Formula, Symmetry, Functional, Remark, Mixing enthalpy with respect to I41/amd BaGe₂ and I41/amd BaSi₂ [meV atom⁻¹]
ordered BaSi₁.₂₅Ge₀.₇₅, #5, DFT-LDA, doubtful: it includes the strain energy of another functional's geometry, 7.196